With PBEsol+DMFT, we obtain for orthorhombic K₂PdO₂ (No. 36) a largest local d moment surviving at long times in the paramagnet of 0.000 Bohr magnetons and a max. instantaneous d moment of 0.828 Bohr magnetons.
With PBEsol+DMFT, we obtain for substitutional Ga on the Zn site in tetragonal AgZn₂MnS₄ (No. 121) (site fraction 1/8) a largest local d moment surviving at long times in the paramagnet of 4.289 Bohr magnetons and a max. instantaneous d moment of 4.368 Bohr magnetons.
Calculations on trigonal Ni₅Cu₃In₄ (No. 156) with PBEsol+DMFT yield a largest local d moment surviving at long times in the paramagnet of 0.174 Bohr magnetons and a max. instantaneous d moment of 1.001 Bohr magnetons.
With PBEsol+DMFT, we obtain for substitutional Ca on the Ba site in tetragonal Ba₂Nb₅O₉ (No. 123) (site fraction 1/4) a largest local d moment surviving at long times in the paramagnet of 0.119 Bohr magnetons and a max. instantaneous d moment of 1.552 Bohr magnetons.
Calculations on orthorhombic ScMo₂Al₂In₂ (No. 44) with PBEsol+DMFT yield a largest local d moment surviving at long times in the paramagnet of 0.141 Bohr magnetons, a max. instantaneous d moment of 1.770 Bohr magnetons and a quasiparticle mass enhancement factor m*/mb of 1.120.
Calculations on Ti6NO (R-3) with PBEsol+DMFT yield a largest local d moment surviving at long times in the paramagnet of 0.090 Bohr magnetons and a max. instantaneous d moment of 1.613 Bohr magnetons.
Calculations on substitutional Mn on the Mg site in hexagonal MgMoN₂ (No. 194) (12.5% Mn-doped) with PBEsol+DMFT yield a largest local d moment surviving at long times in the paramagnet of 4.594 Bohr magnetons and a max. instantaneous d moment of 4.640 Bohr magnetons.
Calculations on orthorhombic FeCo₂SiGe (No. 51) with PBEsol+DMFT yield a largest local d moment surviving at long times in the paramagnet of 1.807 Bohr magnetons and a max. instantaneous d moment of 2.289 Bohr magnetons.